Simulation summary

CaGa2Se2Te2 (space group Cccm, #66)
functional: r²SCAN
density: 4.869 g/cm³
mean distance to the nearest neighbour: 2.603 Å
lattice constant a: 6.557 Å
lattice constant b: 10.91 Å
lattice constant c: 11.30 Å
mean distance from the Ca site to its 8 nearest neighbours: 3.294 Å

ordered SnSe0.5Te0.5 (space group R-3m, #166)
functional: PBEsol
density: 6.444 g/cm³
mean distance to the nearest neighbour: 3.040 Å
lattice constant a: 4.331 Å
lattice constant c: 42.25 Å
mean distance from the Sn site to its 6 nearest neighbours: 3.060 Å

Ag2BeGeTe4 (space group I-42m, #121)
functional: r²SCAN
density: 5.807 g/cm³
mean distance to the nearest neighbour: 2.581 Å
lattice constant a: 5.940 Å
lattice constant c: 13.09 Å
mean distance from the Ge site to its 4 nearest neighbours: 2.653 Å

PbSnS3 (space group C2/m)
functional: HSE06
density: 5.379 g/cm³
mean distance to the nearest neighbour: 2.565 Å
lattice constant a: 11.81 Å
lattice constant b: 6.991 Å
lattice constant c: 6.526 Å
β of the conventional cell: 104.6 °
experiment: PbSnS3 (orthorhombic, Pnma): density 5.96 g/cm³

titanium vanadium cobalt phosphide (TiVCo2P2) (space group P-4m2, #115)
functional: r²SCAN
density: 5.938 g/cm³
mean distance to the nearest neighbour: 2.328 Å
lattice constant a: 3.802 Å
lattice constant c: 5.390 Å
mean distance from the P site to its 4 nearest neighbours: 2.330 Å

ordered InP0.5As0.5 (space group P3m1, #156)
functional: HSE06
density: 5.148 g/cm³
mean distance to the nearest neighbour: 2.585 Å
lattice constant a: 4.238 Å
lattice constant c: 20.87 Å
mean distance from the In site to its 4 nearest neighbours: 2.600 Å

MoAu8 (space group I4/mmm)
functional: r²SCAN
density: 17.50 g/cm³
lattice constant a: 8.705 Å
mean distance from the Au site to its 12 nearest neighbours: 2.924 Å

beryllium zinc sulfide (BeZnS2) (space group Pmn21, #31)
functional: r²SCAN
density: 3.412 g/cm³
mean distance to the nearest neighbour: 2.155 Å
lattice constant a: 3.614 Å
lattice constant b: 7.278 Å
lattice constant c: 5.125 Å
mean distance from S to its 4 nearest neighbours: 2.225 Å

In2Al2N3Sb (space group Pmm2)
functional: r²SCAN
density: 5.140 g/cm³
mean distance to the nearest neighbour: 2.065 Å
lattice constant a: 3.185 Å
lattice constant b: 3.321 Å
lattice constant c: 13.67 Å
mean distance from the Sb site to its 4 nearest neighbours: 2.973 Å

yttrium zinc tin nitride (Y2ZnSnN4) (space group Pm, #6)
functional: PBEsol
density: 5.579 g/cm³
mean distance to the nearest neighbour: 2.124 Å
lattice constant a: 4.742 Å
lattice constant b: 3.724 Å
lattice constant c: 7.044 Å
β of the conventional cell: 90.94 °

Zr-Ta-Ga-Al compound ZrTaGa4Al6 (space group I-42m, #121)
functional: r²SCAN
density: 5.674 g/cm³
mean distance to the nearest neighbour: 2.618 Å
lattice constant a: 5.605 Å
lattice constant c: 13.28 Å
mean distance from Ta to its 12 nearest neighbours: 2.835 Å
mean distance from Zr to its 12 nearest neighbours: 2.842 Å

Ir-Pd-Cu-Al compound IrPdCuAl (space group F-43m, #216), -0.5% uniaxial strain along [110]
functional: r²SCAN
density: 12.14 g/cm³
mean distance to the nearest neighbour: 2.581 Å
shortest distance from Cu to its first shell of neighbours: 2.582 Å
longest distance from Cu to its first shell of neighbours: 2.589 Å
mean transverse strain: 0.169 %

Cr-Mg compound Cr4Mg (space group I4/m, #87)
functional: r²SCAN
density: 6.183 g/cm³
mean distance to the nearest neighbour: 2.496 Å
lattice constant a: 6.621 Å
lattice constant c: 2.847 Å
mean distance from the Mg site to its 14 nearest neighbours: 2.735 Å

CdHg2SeTe3Zn (space group Cm, #8)
functional: r²SCAN
density: 6.753 g/cm³
mean distance to the nearest neighbour: 2.642 Å
lattice constant a: 8.989 Å
lattice constant b: 8.987 Å
lattice constant c: 6.336 Å
β of the conventional cell: 90.29 °

Ba-Cd-Ga compound BaCdGa (space group P63/mmc, #194)
functional: r²SCAN
density: 5.752 g/cm³
mean distance to the nearest neighbour: 3.103 Å
lattice constant a: 4.951 Å
lattice constant c: 8.687 Å
mean distance from the Ga site to its 3 nearest neighbours: 2.859 Å

Cd4SSe2Te (space group P2/m)
functional: r²SCAN
density: 6.745 g/cm³
mean distance to the nearest neighbour: 2.839 Å
lattice constant a: 7.031 Å
lattice constant b: 4.047 Å
lattice constant c: 7.035 Å
β of the conventional cell: 109.3 °

gadolinium orthogallate (space group R-3c, #167)
functional: PBEsol
density: 8.234 g/cm³
mean distance to the nearest neighbour: 2.023 Å
lattice constant a: 5.453 Å
lattice constant c: 12.92 Å
mean distance from the Ga site to its 6 nearest neighbours: 1.966 Å

barium titanium phosphide (BaTi2P2) (space group I4/mmm, #139)
functional: r²SCAN
density: 4.414 g/cm³
mean distance to the nearest neighbour: 2.678 Å
lattice constant a: 4.070 Å
lattice constant c: 13.40 Å
mean distance from the Ti site to its 8 nearest neighbours: 2.679 Å

copper tin arsenide (CuSnAs2) (space group I-42d, #122)
functional: r²SCAN
density: 5.794 g/cm³
mean distance to the nearest neighbour: 2.429 Å
lattice constant a: 5.741 Å
lattice constant c: 11.55 Å
mean distance from the Cu site to its 4 nearest neighbours: 2.358 Å

MgIn2Hf3Ir6 (space group Immm)
functional: r²SCAN
density: 16.19 g/cm³
mean distance to the nearest neighbour: 2.771 Å
lattice constant a: 4.359 Å
lattice constant b: 6.994 Å
lattice constant c: 13.07 Å
mean distance from Mg to its 8 nearest neighbours: 2.761 Å

CsBaBr3 (space group Pnma)
functional: HSE06
density: 3.974 g/cm³
mean distance to the nearest neighbour: 3.308 Å
lattice constant a: 8.691 Å
lattice constant b: 4.994 Å
lattice constant c: 19.64 Å
mean distance from the Ba site to its 6 nearest neighbours: 3.281 Å
experiment: CsBaBr3 (phase not stated): density 3.8 g/cm³ (single crystal, Eu-doped)

IrTiCu6 (space group P4/mmm)
functional: r²SCAN
density: 10.28 g/cm³
mean distance to the nearest neighbour: 2.585 Å
lattice constant a: 3.755 Å
lattice constant c: 7.117 Å
mean distance from the Ti site to its 12 nearest neighbours: 2.612 Å

lithium magnesium platinum phosphide (LiMgPtP) (space group F-43m, #216)
functional: PBEsol
density: 7.596 g/cm³
mean distance to the nearest neighbour: 2.634 Å
lattice constant a: 6.082 Å
mean distance from the P site to its 8 nearest neighbours: 2.634 Å

copper tin arsenide (CuSnAs) (space group P63mc, #186)
functional: r²SCAN
density: 6.390 g/cm³
mean distance to the nearest neighbour: 2.500 Å
lattice constant a: 3.973 Å
lattice constant c: 9.777 Å
mean distance from the Sn site to its 7 nearest neighbours: 2.876 Å

Nb-Pt compound Nb2Pt3 (space group I4/mmm, #139)
functional: PBEsol
density: 15.77 g/cm³
mean distance to the nearest neighbour: 2.724 Å
lattice constant a: 3.398 Å
lattice constant c: 14.06 Å
mean distance from the Nb site to its 14 nearest neighbours: 2.968 Å

Al2La2SSe3 (space group Pm, #6)
functional: r²SCAN
density: 5.237 g/cm³
mean distance to the nearest neighbour: 2.656 Å
lattice constant a: 5.981 Å
lattice constant b: 4.105 Å
lattice constant c: 8.261 Å
β of the conventional cell: 110.1 °

La2YTl3S3TeSe2 (space group P1)
functional: r²SCAN
density: 6.104 g/cm³
mean distance to the nearest neighbour: 2.956 Å
lattice constant a: 7.454 Å
lattice constant b: 7.455 Å
lattice constant c: 8.090 Å
mean distance from La to its 6 nearest neighbours: 2.995 Å

barium orthosilicate (space group I4/mmm, #139)
functional: HSE06
density: 6.264 g/cm³
mean distance to the nearest neighbour: 2.063 Å
lattice constant a: 3.866 Å
lattice constant c: 13.01 Å
mean distance from the Si site to its 6 nearest neighbours: 1.868 Å
experiment: Ba2SiO4 (Pnma): density 5.48 g/cm³ (Eu2+-activated phosphor)

BaPbGa2Al2Se8 (space group P422)
functional: HSE06
density: 4.970 g/cm³
mean distance to the nearest neighbour: 2.534 Å
lattice constant a: 7.915 Å
lattice constant c: 6.239 Å
mean distance from Pb to its 8 nearest neighbours: 3.281 Å
mean distance from Ba to its 8 nearest neighbours: 3.380 Å

NbS3TaTe (space group P3m1, #156)
functional: rVV10
density: 6.291 g/cm³
mean distance to the nearest neighbour: 2.559 Å
lattice constant a: 3.459 Å
lattice constant c: 12.68 Å
mean distance from the Ta site to its 3 nearest neighbours: 2.474 Å

NbTaCo (space group Imma)
functional: r²SCAN
density: 11.81 g/cm³
mean distance to the nearest neighbour: 2.639 Å
lattice constant a: 5.115 Å
lattice constant b: 5.313 Å
lattice constant c: 6.889 Å
mean distance from the Co site to its 6 nearest neighbours: 2.534 Å

FSiSr (space group R-3m, #166)
functional: r²SCAN
density: 3.715 g/cm³
mean distance to the nearest neighbour: 2.475 Å
lattice constant a: 3.997 Å
lattice constant c: 26.11 Å
mean distance from the Si site to its first shell of neighbours: 2.463 Å